Computed values

Within transition-state theory with Eckart tunneling on r²SCAN-D4//ωB97X-D3(BJ), the gas-phase protolysis MnCp2 + HBr → MnCpBr + CpH (remark: the same calculation in ωB97M-V missed its lab check on rates; a ground state's spin is unsure) is found to have a log₁₀ of the rate coefficient in cm³ molecule⁻¹ s⁻¹ at 100 °C in the high-pressure limit of -13.1, a log₁₀ of the rate coefficient in cm³ molecule⁻¹ s⁻¹ at 200 °C in the high-pressure limit of -13.1, a log₁₀ of the rate coefficient in cm³ molecule⁻¹ s⁻¹ at 300 °C in the high-pressure limit of -13.1 and a log₁₀ of the rate coefficient in cm³ molecule⁻¹ s⁻¹ at 400 °C in the high-pressure limit of -13.0. isolated Al(ads) at step B (triangular microfacet) of Au(111) was studied in transition-state theory on RPBE with r²SCAN+rVV10's prefactor (remark: the same calculation in r2SCAN+rVV10 missed its lab check on barriers; the adatom is metastable, as it's lower once it enters or rearranges the surface; only a scale, as the barrier is under 3 kT), where its per-path rate constant for hopping along the foot of the step at 25 °C equals 3.3e+11 s⁻¹, its per-path rate constant for hopping along the foot of the step at 100 °C equals 5.4e+11 s⁻¹, its per-path rate constant for hopping along the foot of the step at 250 °C equals 9.3e+11 s⁻¹ and its per-path rate constant for hopping along the foot of the step at 400 °C equals 1.3e+12 s⁻¹. the dissociation of adsorbed C₂H₂ into adsorbed CHC and H on Al/Rh-terminated RhAl(110) with 15.8 preadsorbed Al atoms per nm² (surface cell area 1.01 nm²) was studied in harmonic transition-state theory on RPBE//rev-vdW-DF2 (remark: the surface itself rearranges; an adsorbed state may be short-lived), where its log10 of the reverse reaction rate per site in s⁻¹ at unit coverages and 300 °C equals 5.1. Within r²SCAN on HSE06 geometries, an oxygen-site vacancy next to titanium incorporated on the hafnium sublattice in zircon-type HfSiO₄ (charge -1, spin 1/2, about Cs symmetry, nucleus: O with 1 Si at 1.61 Å, 1 Ti at 2.11 Å and 1 Hf at 2.20 Å, 2.11 Å from the atom with the most spin) (remark: in a test radical the isotropic part was over 25% off the all-electron value) is found to have an isotropic hyperfine interaction with the oxygen-17 nucleus of 2.49 MHz and an anisotropic ¹⁷O hyperfine coupling constant b (A∥ = a + 2b) of -1.68 MHz. Within r²SCAN+rVV10, the band of the bend of OH bonded to two Hf (the lower in wavenumber of 2 such; 2 modes per cell) at the reacting site before the step O-H* + Si2Cl6 → O-Si(SiCl3)Cl2* + HCl (SiCl3 = trichlorosilyl) on hydroxylated m-HfO₂(1̄11) (2.3 terminal OH and 2.3 μ-OH per nm²) (cell area 1.3 nm²) (remark: such values missed their lab check in r2SCAN+rVV10) is found to have a lowest harmonic normal-mode frequency within the band of 923 1/cm and an upper end of the band's harmonic frequency range of 943 1/cm. Within ωB97M-V//ωB97X-D3(BJ), the reactant complex of the gas-phase ligand exchange Ni(tmeda)Cl2 + AlI3 → Ni(tmeda)ClI + AlClI2 (triplet; tmeda: tetramethylethylenediamine) (remark: not checked against measurements) is found to have a ΔH_298 with respect to the isolated reactants of -123.0 kJ/mol. Au on Si's site next to interstitial Mn in diamond cubic Si (Fd-3m) (charge 0, spin 2, about Cs symmetry, nucleus: Mn with 9 Si at 2.50 to 2.77 Å and 1 Au at 2.54 Å, part of the defect and with the most spin) was studied in HSE06 hybrid DFT (remark: transition-metal guests' couplings missed their lab check; sensitive to the k-mesh; rough, as it's sensitive to the k-mesh; the orbital term is left out, and may be large), where its smallest-magnitude principal value of the ⁵⁵Mn hyperfine tensor equals -53.6 MHz, its ⁵⁵Mn principal hyperfine coupling constant of intermediate magnitude equals -60.4 MHz, its ⁵⁵Mn principal hyperfine coupling constant (largest in magnitude) equals -60.8 MHz and its core-polarization contribution to the ⁵⁵Mn isotropic hyperfine constant equals -252 MHz. Chemical (antisite) disorder in Ni₃Al (Pm3̄m, #221) (Bragg–Williams S = 0.49 (1 perfect order, 0 complete disorder), ferromagnetic initial moments, no thermal vibrations, orientationally averaged) was studied in PBEsol + Kubo-Greenwood (remark: not checked against measurements; spin-orbit coupling, which is left out, would probably raise it; any ferromagnetism of this host is weak, and may not be real), where its spin-up residual resistivity (spin parallel to the initial moments) equals 120 uOhm cm and its single-spin-channel residual resistivity ρ0 (spin antiparallel to the initial magnetisation) equals 140 uOhm cm. Within HSE06 on r²SCAN geometries, an O atom (bonded to 2 In, 1 Ga and 1 Zn; 3.91 Å from the defect) at an O vacancy holding two H (charge 0; as two H on metals; the missing O was bonded to 2 In and 1 Zn; nearest metals Zn at 2.0 Å, In at 2.1 Å, Zn at 2.9 Å, In at 3.1 Å and Zn at 3.4 Å) in amorphous In-Ga-Zn oxide (In:Ga:Zn = 2:1:2) (remark: such values missed their lab check; a learned potential made the glass; includes a lasting rearrangement of the glass) is found to have a ¹⁷O QCC (C_Q) of -1.79 MHz. Within r2SCAN meta-GGA, W on Mo's site in a stack of monoclinic HfO2(010) between Mo(110) electrodes with 5.6 more O per nm² (outermost electrode layer at interface 1, site coordinated by 9 Mo + 2 O, 9.4×10¹³ cm⁻²) (remark: one site in one model; not checked against measurements) is found to have a formation energy at the electrode's Fermi level (against bcc W and bcc Mo) of 0.31 eV. Within r2SCAN meta-GGA, an O atom (bonded to 2 In and 2 Ga; to 1 In and 2 Ga without the defect; 3.02 Å from the defect) at an O vacancy (charge +2; the missing O was bonded to 1 In and 2 Ga; nearest metals Ga at 1.9 Å, Ga at 2.3 Å, In at 2.5 Å, In at 3.0 Å and Ga at 3.2 Å) in amorphous indium gallium zinc oxide with an atomic ratio of In:Ga:Zn = 2:3:1 (remark: not checked against measurements; a learned potential made the glass; without the cell's charged background, about 0.2 eV higher per unit of positive charge; with the core hole its sign may differ) is found to have an initial-state contribution to the O 1s binding energy shift from the average over O atoms in the defect-free film of 0.74 eV and an initial-state O 1s core-level binding energy shift relative to the same atom in the defect-free structure of 0.37 eV. the reaction Ir(Me-amd)(CO)2* → Ir(CO)2* + Me-amd* on Ir(111) precovered with 5.0 C2H5 per nm² (1.61 nm² cell, Me-amd: N,N'-dimethylacetamidinate) was studied in harmonic transition-state theory on optB88-vdW//rev-vdW-DF2 (remark: the same calculation in rev-vdW-DF2 missed its lab check on clean surfaces' barriers; the barrier may be far too high, as the path may not begin at the reactant's lowest pose; the saddle has no imaginary mode on a rigid slab; the saddle is mainly another motion than the bond's breaking; may be too fast, as any rise to the separated fragments isn't counted), where its base-10 logarithm of the forward reaction rate constant in s⁻¹ at 200 °C equals -4.6, its base-10 logarithm of the forward reaction rate constant in s⁻¹ at 300 °C equals -1.8, its base-10 logarithm of the forward reaction rate constant in s⁻¹ at 400 °C equals 0.1 and its log10 of the reactive sticking coefficient at 300 °C, neglecting site blocking by the layer equals -12.4. The band of the O-H stretch of hydrogen-bonded OH bonded to Si (the higher in wavenumber of 2 such; one mode per cell) at the reacting site before the step Zr-O-H* + HfCl4 → Zr-O-HfCl3* + HCl (earlier: ZrCl4 binds at O-H and loses Cl as HCl, then H2O replaces the grafted group's Cl with OH, releasing HCl (three times)) on low-cristobalite SiO₂(101) (single-silanol coverage: 4.9 nm⁻²) (cell area 1.6 nm²) was studied in GGA-PBEsol (remark: such values missed their lab check in r2SCAN+rVV10), where its wave number (harmonic) equals 3115 1/cm. A surface Zr atom (bonded to 6 O, and to N of the adsorbate; 1.5 Å below the adsorbate-free surface's top heavy atom; one of 2 alike) beside intact adsorbed ZrCp(NMe2)3 on hydroxylated monoclinic ZrO2(-111), with 4.5 bridging OH per nm² (coverage 0.75 per nm²) was studied in r²SCAN ΔSCF on r²SCAN+rVV10 geometries (remark: its lab check passed, but had no case like this; partly dissociated, with a bond stretched by over 18%; a bond of the surface opens; less sure for a transition metal in a compound), where its Zr 3d5/2 CLS relative to the substrate component equals -0.05 eV, its Zr 3d5/2 BE shift from the substrate line (initial-state part only) equals 0.02 eV and its Zr 3d5/2 final-state shift vs. the substrate line equals -0.07 eV. Within a mean-field microkinetic model on rev-vdW-DF2 (worse than guessing on published processes), Ru thermal ALD on Ru(0001) with RuH₂(PF₃)₄ as the precursor and O₃ as the co-reactant (doses: 10 Pa for 2 s then 100 Pa for 10 s, with 5 s purges) (remark: this model missed its lab check; unlimited, CVD-like growth from an endless supply of gas, with solid RuO2 favoured; not yet steady) is found to have a net growth per cycle (GPC) of Ru at 200 °C of 0.47 atoms/nm². Within HISS, a Si dangling bond (backed by three Si, a centre of the Pb family) near the interface of SiO₂ on fully strained Si₀.₇₅Ge₀.₂₅(110) (a∥ = a_Si) (0.7 Å into the Si0.75Ge0.25 from interface 2, total charge 0, reaction: Si-H + H2O → Si-OH + H2) (remark: one path at one site in one model; the bonds that change differ from those named; the products have a lower arrangement; not checked against measurements) is found to have an EFS relative to isolated neutral passivated site + H₂O(g) of 0.88 eV.